Computed values

When Sc2Te3 [R-3c] is calculated with HSE06 hybrid DFT, the ΔH_f is -1.4 eV atom⁻¹.
When ScZnSn [P63/mmc] is calculated with r2SCAN meta-GGA, the net magnetic moment μ is 0.0 μ_B/atom.
We ran r2SCAN meta-GGA on magnesium osmium hydride (Mg₂OsH₆) [P3̄m1] and found that its mass density is 4.25 g cm⁻³, its energy relative to competing phases is 125 meV per atom and its cohesive energy is 3.12 eV atom⁻¹.
We ran r2SCAN meta-GGA on potassium tungsten oxide (KW₂O₆) [Fd3̄m] and found that its net magnetic moment μ is 0.1 μ_B/atom.
When CaOSe [P-43m] is calculated with optB86b-vdW, the ΔH_f is -1.8 eV atom⁻¹.
We ran r2SCAN+rVV10 with independent particles and HSE06's gap, at long wavelengths on NaNb₂O₄Br₃ [Cmm2] (gap: HSE06, wavelength: 589, thickness: 500) and found that its independent-particle refractive index in the long-wavelength limit is 2.07 and its Δn(ω→0) in the IPA is 0.302.
When intermetallic BaAg [Cmcm] is calculated with DFT (PBEsol), the electrical resistivity of a square nanowire 8 nm wide at room temperature is 27.7 micro-ohm cm.
We ran rev-vdW-DF2 on half-Heusler ZrRhBi and found that its mass density is 10.18 g cm⁻³ and its energy relative to competing phases is -143 meV per atom.